DFT results

Crystal; Space group; Case; Functional; Remark; Result
ZrNiGe; P4/nmm; -; rev-vdW-DF2; -; electronic density of states near the Fermi level (within about 0.2 eV) 0.526 states/eV per atom
BaSr2FeO5; Immm; -; PBEsol; -; "electronic density of states near the Fermi level (within about 0.2 eV) 0.409 states/eV per atom; electron spin polarization in an energy window around EF -88.56 %; largest single-site spin moment (m_max) 2.260 μB"
RaWF6; R-3m; (11-20) surface, 11.4 Å film; N12; -; electronic density of states near the Fermi level (within about 0.2 eV) 1.689 states/eV per atom
SrAl; -; (10-10)-oriented film, about 12 Å thick, with gallium in place of the outermost aluminum; PBEsol; -; electronic density of states near the Fermi level (within about 0.2 eV) 0.877 states/eV per atom
In3NAsSb; Cm; -; MS-PBEl; -; electronic density of states near the Fermi level (within about 0.2 eV) 0.123 states/eV per atom
MgLaZnIn2; I-4m2; (100) surface, 4.5 Å film; PBEsol; -; electronic density of states near the Fermi level (within about 0.2 eV) 0.748 states/eV per atom
Fe5Si(101) surface; P4/mmm; 10.6-Å-thick slab; PBEsol; -; "electronic density of states near the Fermi level (within about 0.2 eV) 0.864 states/eV per atom; electron spin polarization in an energy window around EF 7.14 %; largest single-site spin moment (m_max) 2.850 μB"
Ta4CN3; P-6m2; -; vdW-DF2; -; electronic density of states near the Fermi level (within about 0.2 eV) 0.351 states/eV per atom
Mg2ScSn3(010) surface; Cmmm; 21.4-Å-thick slab; r²SCAN; -; electronic density of states near the Fermi level (within about 0.2 eV) 0.433 states/eV per atom
orthorhombic dichromium boride(010) surface; -; 7.3-Å-thick slab; r²SCAN+rVV10; -; electronic density of states near the Fermi level (within about 0.2 eV) 1.024 states/eV per atom
AgSb3(11-20) surface; R-3m; 12.6-Å-thick slab; PBEsol; doubtful: the cell's symmetry or starting geometry may have kept it from a lower structure; electronic density of states near the Fermi level (within about 0.2 eV) 0.575 states/eV per atom
NdIrSi3; I4mm; -; BEEF-vdW; -; "electronic density of states near the Fermi level (within about 0.2 eV) 0.874 states/eV per atom; electron spin polarization in an energy window around EF 68.25 %; largest single-site spin moment (m_max) 3.060 μB"
Hf2AlSi2(100) surface; Immm; 5.7-Å-thick slab; LDA; -; electronic density of states near the Fermi level (within about 0.2 eV) 0.875 states/eV per atom
Ti2CoGa(110) surface; P4/mmm; 9.8-Å-thick slab; r²SCAN; -; electronic density of states near the Fermi level (within about 0.2 eV) 0.941 states/eV per atom
BaMnCoP2; I-4m2; (100) surface, 5.7 Å film; r²SCAN+rVV10; doubtful; "electronic density of states near the Fermi level (within about 0.2 eV) 0.370 states/eV per atom; electron spin polarization in an energy window around EF 8.06 %; largest single-site spin moment (m_max) 3.561 μB"
TaPd2Cu(110) surface; P4/mmm; 10.0-Å-thick slab; sX-LDA; -; electronic density of states near the Fermi level (within about 0.2 eV) 0.472 states/eV per atom